Calculated properties

## Re$_{2}$Zn$_{5}$N$_{8}$ [P-4]
r2SCAN results
shear modulus: 55 GPa
Young's modulus: 142 GPa

## Ir$_{3}$OsMo$_{3}$ [P6$_{3}$/m]
r2SCAN+rVV10 results
shear modulus: 174 GPa
Young's modulus: 448 GPa

## 3R-niobium diselenide [R3m]
r2SCAN+rVV10 results
shear modulus: 26 GPa
Young's modulus: 66 GPa

## Sn$_{7}$Mn$_{2}$Cd$_{7}$Ag$_{16}$Te$_{24}$S$_{6}$I$_{2}$ [Cm]
r2SCAN+rVV10 results
shear modulus: 12 GPa
Young's modulus: 32 GPa

## Be$_{7}$Co$_{4}$Ti$_{3}$Si [Fm-3m]
r2SCAN results
shear modulus: 112 GPa
Young's modulus: 277 GPa

## HfGaSe$_{3}$ [R3m]
r2SCAN+rVV10 results
shear modulus: 23 GPa
Young's modulus: 58 GPa

## Ta3NbSi2 [Cmmm]
r2SCAN results
shear modulus: 120 GPa
Young's modulus: 305 GPa

## Mg$_{6}$B$_{14}$O$_{30}$S [F23]
r2SCAN results
shear modulus: 96 GPa
Young's modulus: 239 GPa

## Hf3AlC2 [C2/m]
r2SCAN results
shear modulus: 134 GPa
Young's modulus: 319 GPa

## OsRe$_{2}$Nb$_{5}$ [I4/mmm]
r2SCAN results
shear modulus: 116 GPa
Young's modulus: 301 GPa

## boron nitride [P3m1]
r2SCAN+rVV10 results
shear modulus: 405 GPa
Young's modulus: 906 GPa
experimental value: BN (cubic, F-43m): shear modulus = 405 GPa (polycrystal, 298 K, binderless sintered, grain size 2-12 um); BN (hexagonal, P63/mmc): Young's modulus = 85.495 GPa (ceramic, 298 K, hot-pressed, parallel to pressing)

## Pd$_{2}$RhAs$_{6}$ [P2$_{1}$/c]
r2SCAN results
shear modulus: 64 GPa
Young's modulus: 164 GPa

## CuGeAsS [Pca2$_{1}$]
r2SCAN results
shear modulus: 39 GPa
Young's modulus: 101 GPa

## Sn$_{2}$RuSc$_{3}$LaCa [P4/mmm]
r2SCAN results
shear modulus: 40 GPa
Young's modulus: 100 GPa

## Hf$_{6}$BaRbN$_{9}$ [Imm2]
r2SCAN results
shear modulus: 67 GPa
Young's modulus: 176 GPa

## tantalum nitride [Pm]
r2SCAN results
shear modulus: 222 GPa
Young's modulus: 547 GPa
experimental value: TaN (hcp): Young's modulus = 575.6 GPa

## Ir$_{2}$Hf$_{2}$Y [I4/mmm]
r2SCAN results
shear modulus: 35 GPa
Young's modulus: 98 GPa

## strontium hafnate [Pnma]
r2SCAN+rVV10 results
shear modulus: 97 GPa
Young's modulus: 245 GPa
experimental value: shear modulus = 87.9 GPa (orthorhombic perovskite, ceramic, 298 K, 91% dense, ultrasonic pulse-echo), Young's modulus = 194 GPa (perovskite)

## AgGaO2 [Pna21]
r2SCAN results
shear modulus: 16 GPa
Young's modulus: 46 GPa

## OsHf$_{16}$Zn$_{15}$O$_{48}$ [P1]
r2SCAN results
shear modulus: 79 GPa
Young's modulus: 206 GPa

## Ir$_{3}$InTe$_{2}$S$_{3}$ [P2$_{1}$2$_{1}$2$_{1}$]
r2SCAN+rVV10 results
shear modulus: 84 GPa
Young's modulus: 213 GPa

## MnCuCaO$_{4}$ [Pmc2$_{1}$]
r2SCAN+U results
shear modulus: 63 GPa
Young's modulus: 167 GPa

## Fe$_{24}$Ta$_{27}$Si [R-3m]
r2SCAN results
shear modulus: 98 GPa
Young's modulus: 254 GPa

## AgAlS2 [Pmc21]
r2SCAN+rVV10 results
shear modulus: 20 GPa
Young's modulus: 55 GPa